First-principles data

| formula | space group | system | method | remark | result |
|---|---|---|---|---|---|
| unsupported (110) nanosheet comprising 8 cationic layers of m-ZrO₂ (P21/c) | - | adsorbate-free (2 × 1) surface unit cell | r²SCAN+rVV10 | not checked against measurements | bond length averaged over cation layer 1 as counted from each of the two surfaces 2.079 Å; bond length averaged over cation layer 2 as counted from each of the two surfaces 2.137 Å; bond length averaged over cation layer 3 as counted from each of the two surfaces 2.134 Å; bond length averaged over cation layer 4 as counted from each of the two surfaces 2.139 Å |
| gaseous BBr3(PMe3)⁺ | - | doublet, cation of: tribromo(trimethylphosphine)boron | ωB97X-D3(BJ) | - | largest bromine–boron–phosphorus bond angle 112 deg |
| CaSi₂ | No. 166 | stoichiometric composition | RPBE + transition-state theory with r²SCAN vibrations | the same calculation in r2SCAN missed its lab check on diffusion in compounds; a lower path may exist | E_a of Si net-transport diffusivity (not tracer) at 300 °C, ∥ c 4.47 eV; log₁₀ of the c-axis Si diffusivity for net mass transport (not the tracer diffusivity) in cm²/s at 100 °C -57.9; log₁₀ of the c-axis Si diffusivity for net mass transport (not the tracer diffusivity) in cm²/s at 300 °C -36.8; log₁₀ of the c-axis Si diffusivity for net mass transport (not the tracer diffusivity) in cm²/s at 400 °C -31.0 |
| Mo(CO)₂* → Mo(CO)* + CO* on Si-terminated tetragonal MoSi₂(112) | - | - | rev-vdW-DF2 | this method missed its lab check | activation energy from the adsorbed reactant 1.56 eV |
| gas-phase reaction GeMe(NH2)3 → Ge(NH2)3 + Me | - | - | r²SCAN-D4//PBE0-D3(BJ) | - | bond dissociation enthalpy at 298 K 291.6 kJ/mol |
| Ru(EtCp)2 adsorbed on bare Mo(110) | - | molecular adsorption, coverage 0.89 nm⁻² | r²SCAN+rVV10 | partly dissociated, with a bond stretched by over 18% | d_min(Ru_ads-Mo_surf) 2.65 Å; d_min(C_ads-Mo_surf) 2.24 Å; largest Ru-C bond length change, adsorbed minus free molecule 0.695 Å; maximum change in C–C bond length upon adsorption 0.092 Å; largest C-H bond length change, adsorbed minus free molecule 0.056 Å |
| B/P co-doped amorphous silica (3 B and 2 P per 14 Si, Si₂₈B₆P₄O₇₅ supercell) | - | reaction P-O + NH3 → P-NH2 + H-O of one molecule with one P-O bond, at one 1.58 Å bond picked for a low transition state and for a low product, with the attacked P bonded to 4 O, and the leaving O to 1 P and 1 Si at an angle of 122° to the bond, in the product | r²SCAN+rVV10 | the glass is a bond-switching model; other bonds change too | separation between the P under attack and the departing O 3.06 Å; P···N separation of the attacked centre and the guest molecule's N 1.61 Å; N–H distance (N from the molecule, H the transferred atom) 3.79 Å; r(leaving O···transferred H) 0.98 Å |
| dissociative electron ionisation of an isolated AlCl₂(NCO) molecule into AlCl(NCO)⁺, atomic chlorine and 2 outgoing electrons | - | - | r²SCAN-D4//ωB97X-D3(BJ) | not checked against measurements | reaction threshold energy from thermochemistry at 0 K 12.77 eV |
| amorphous In-Ga-Zn-O (In:Ga:Zn = 3:1:2) | - | O atom (bonded to 2 In and 1 Ga; to 3 In and 1 Ga without the defect; 3.64 Å from the defect) at an O vacancy (charge 0; the missing O was bonded to 3 In; nearest metals In at 1.3 Å, In at 1.9 Å, In at 2.6 Å, In at 3.6 Å and Zn at 3.8 Å) | DFT-r2SCAN | not checked against measurements; a learned potential made the glass; with the core hole its sign may differ | O 1s binding energy shift without final-state effects, relative to the O average in the defect-free film -0.10 eV; initial-state O 1s core-level binding energy shift relative to the same atom in the defect-free structure 0.10 eV |
| the gas-phase ligand exchange Co(CH2CHCH2)(CO)3 + SiH3N(CH3)2 → Co(N(CH3)2)(CO)3 + SiH3CH2CHCH2 | - | - | PBE0-D3(BJ)//ωB97X-D3(BJ) | not checked against measurements; part of the path wasn't followed, so the barrier may be higher | activation enthalpy ΔH‡ at 298 K relative to separated reactants (singlet pathway) 169.1 kJ/mol |
| vacancy-compensated Fe-doped Pca2₁ Hf₀.₅Zr₀.₅O₂, Fe on 12.5% of cation sites and vacancies on 3.12% of O sites | - | stress-free, single Hf₁₄Zr₁₄Fe₄O₆₂ special quasirandom structure, collective polarization reversal through the Pbcm intermediate with oxygen crossing the cation planes | DFT-PBEsol | not checked against measurements; includes an atom's hop to another site; an electronic state is unsure | ferroelectric switching barrier 123.1 meV per formula unit; energy of the polarization-reversed state with respect to the starting state, for a fixed dopant arrangement 16.6 meV per formula unit; ½ΔP on switching, c-axis component 71.9 μC/cm2 |
| 3C-SiC | - | Ni-on-Si substitution (NiSi), defect charge -1, spin moment 3 μ_B, concentration 1·10²⁰ cm⁻³, neglecting scattering by free electrons and holes | PBEsol (partly with r²SCAN force constants) + T-matrix and Boltzmann transport | the same calculation in r2SCAN missed its lab check on dopants that give free carriers; leaves out scattering by the defect's spin or reorientation; may not be converged in the phonon mesh; from a small supercell, whose images affect the defect strongly | κ_lat at 300 K with the defects modeled as pure mass disorder 293 W m⁻¹ K⁻¹ |
| aqueous half-reaction [Ru(C6H5N3)(H2O)5]³⁺ + e⁻ ⇌ [Ru(C6H5N3)(H2O)5]²⁺ | - | ligand, in any protonation state: benzotriazole | ωB97M-V/C-PCM//B3LYP-D4 with no outer waters and a literature proton hydration energy | the same calculation in ωB97M-V/SMD missed its lab check | E⁰ vs. standard hydrogen electrode 1.65 V |
| P impurity at the (101̄1) symmetric tilt boundary with [12̄10] tilt axis in hexagonal close-packed Ru | - | 0.66 nm² per solute atom | RPBE | only its sign in r2SCAN was checked against measurements | change in ideal work of separation per segregant atom, Rice-Wang thermodynamic model, segregant at its most favourable site on either fracture surface (negative if embrittling) -2.08 eV |
| a single Mn adatom on bare GaN(10-10) | - | - | transition-state theory on HSE06//r²SCAN+rVV10 | the same calculation in r2SCAN+rVV10 missed its lab check on barriers; the prefactor is assumed, and may be tenfold off | per-path rate constant for hopping in the direction with the second-lowest barrier at 25 °C 6.6e-11 s⁻¹; per-path rate constant for hopping in the direction with the second-lowest barrier at 100 °C 3.4e-06 s⁻¹; per-path rate constant for hopping in the direction with the second-lowest barrier at 250 °C 0.88 s⁻¹; per-path rate constant for hopping in the direction with the second-lowest barrier at 400 °C 940 s⁻¹ |
| rutile TiO₂ with 1 Bi_Ti and 1 H_i per 8-f.u. cell | - | stress-free P1 phase, most stable arrangement tested, ideal rutile frame with a ≤ b, single-domain state at fixed strain and 0 K | r²SCAN+rVV10 with PBEsol's Born charges and ε∞ | this method missed its lab check; the cell is polar, so this may be a frozen ferroelectric's response; undoped rutile TiO2 comes out much too soft | minimum principal static relative permittivity 28.9; principal static dielectric constant ε_2 (ε_1 ≤ ε_2 ≤ ε_3) 68.3; largest principal component of the total (electronic + ionic) static dielectric tensor 81.1 |
| C14 Laves phase Mg₂Cu₃Si | - | - | DFT-r2SCAN | not checked against measurements | open Fermi surface sheets as a percentage of total Fermi surface area 71 %; S_e,closed/S_FS (area ratio, closed electron pockets to total Fermi surface) 21 %; closed hole pockets, proportion of FS area 9 % |
| 3-atom Pt cluster on the Pt(111) surface | - | lowest-energy 2D structure, lying flat | r²SCAN+rVV10 | the program warned about an electronic state | shortest Pt-Pt distance in the cluster 2.55 Å; minimum distance to surface Pt atoms 2.55 Å; cluster charge by Bader (QTAIM) partitioning -0.15 e; Hirshfeld net spin population N↑ − N↓ of the cluster 0.0 μ_B; cluster–support adhesion energy, E_adh (gas-phase cluster fixed in the adsorbed geometry as reference, positive for binding) 9.76 eV |
| amorphous In-Ga-Zn oxide (In:Ga:Zn = 2:1:1) | - | In atom (neighbours O at 2.08, 2.12, 2.12, 2.18 and 2.26 Å; nearest metal In at 3.17 Å; 6.64 Å from the defect) at an O vacancy holding one H (charge 0; as H on metal; the missing O was bonded to 3 In and 1 Ga; nearest metals In at 1.8 Å, In at 2.4 Å, Ga at 2.5 Å, In at 3.5 Å and In at 3.6 Å) | HSE06 on r²SCAN geometries | a learned potential made the glass; this form is never the stable one in HSE06 | local s spin magnetization inside the PAW sphere 0.004 electrons; p-projected spin density integrated over the atomic PAW sphere 0.002 electrons; d spin density integrated over the atom's PAW sphere 0.001 electrons |
| solid Cr(CH2SiMe3)4 (CH2SiMe3 has SMILES C[Si](C)(C)[CH2-]) | - | ordered model of a disordered molecular solid, C2/c symmetry, primitive-cell Z = 2 | r²SCAN-D4//rev-vdW-DF2 | the same calculation in rev-vdW-DF2 missed its lab check on differences between like compounds | sublimation energy at 0 K without ZPE 92.7 kJ/mol; ΔH_sub(298 K) estimated as ΔE_static − 2RT 87.7 kJ/mol; DFT-D4 dispersion term in the electronic sublimation energy 87.4 kJ/mol |
| gaseous Zr(OH) | - | name: hydroxozirconium | ωB97X-D3(BJ) | - | Hirshfeld atomic charge of Zr 0.17 e; charge on the hydroxy group from Hirshfeld population analysis -0.17 e; Zr Hirshfeld spin population 1.00; OH ligand Hirshfeld spin population 0.00 |
| clean Si(001)-2×1 | - | band of the bend of SiH bonded to C and two Si (the 3rd highest in wavenumber of 3 such; one mode per cell) at the reacting site after the step Si2H6(g) → Si2H5* + H* (at the two atoms of one dimer (bare Si and bare C)), 2.4 nm² cell | r²SCAN+rVV10 | not checked against measurements; this method's intensities are noisy on Si and Ge, and weak ones by twofold or more; the product may have lower forms | surface-normal component of the infrared intensity per cell 0.0 km/mol |
| gaseous tin dichloride (SnCl2) | - | Sn atom (bonded to 2 Cl), free molecule | RPBE ΔSCF on r²SCAN+rVV10 geometries | its calibration, in a metal, may not carry over | vacuum-referenced Sn 3d5/2 core-level binding energy calibrated against one experimental peak 493.96 eV |
| cyclo[CCCH2CHCCCH2CH] adsorbed on Ir(111) | - | - | optB88-vdW//rev-vdW-DF2 | the same calculation in rev-vdW-DF2 missed its lab check | formation energy referenced to gas-phase CH₄ and H₂ 7.78 eV |